First-principles data

Calculations on cubic AlP(110) grown on antiperovskite Sr3BiN(110) with r²SCAN+rVV10 yield a work of separation of 0.70 J m⁻², a shortest film–substrate distance of 3.20 Å and an interfacial dipole energy of 2.36 eV.
With r²SCAN+rVV10 with HSE06 band edges, we obtain for tetragonal ZnF2(101) covered by trigonal Ta2C(01-11) (remark: this method failed a lab check: a barrier's change between two metals on one substrate) an n-type Schottky barrier of 1.78 eV and a p-type Schottky barrier of 4.37 eV.
With r²SCAN+rVV10 with HSE06 band edges, we obtain for trigonal La2O3(0001) covered by bcc Nb(111) (remark: this method failed a lab check: a barrier's change between two metals on one substrate) an n-type Schottky barrier of 1.29 eV and a p-type Schottky barrier of 3.98 eV.
Calculations on rock-salt TbTe(100) grown on L12 HfIr3(100) with r²SCAN+rVV10 yield a work of separation of 3.24 J m⁻², a shortest film–substrate distance of 2.65 Å and a work function difference (film minus the substrate) of -1.87 eV.
With DFT-r2SCAN, we obtain for a crystalline Pd3Pt gate on HfO2, interfacial oxygen 7 nm⁻² (remark: a learned potential made the glass) a Φm,vac (separated metal slab) of 6.398 eV and an unrelaxed W_sep of 1.673 J m⁻².
Calculations on Cu interstitial at the graded Si(001)/SiO2 interface (1.69×10¹⁴ per cm²) with DFT-r2SCAN (remark: includes band bending; an idealized interface; this method failed its lab check) yield a dopant-induced potential step at the SiO2/Si interface (positive when SiO2 bands rise relative to Si) of -0.32 eV.
With DFT-r2SCAN, we obtain for SnP3/SiGe(100) a γ_int of 0.45 J m⁻².
With r²SCAN+rVV10, we obtain for the CaF2(110)–Al(111) interface an interfacial distance of 2.31 Å.
Calculations on Zr2Ni on AlGaAs2(001) with DFT-r2SCAN yield a γ_int of -0.32 J m⁻².
With r²SCAN+rVV10, we obtain for the ZnF2(100)–Mo(110) interface (remark: the interface didn't stay intact) an interfacial distance of 1.36 Å.
With r²SCAN+rVV10 with HSE06 band edges, we obtain for CuPd(110) on In2O3(11−20) (corundum structure) an n-type Schottky barrier of -0.13 eV.
With r²SCAN+rVV10, we obtain for fcc Pd(111) grown on rhombohedral Bi2Te3(0001) (remark: this method failed a lab check: work of separation) a work of separation of 1.94 J m⁻².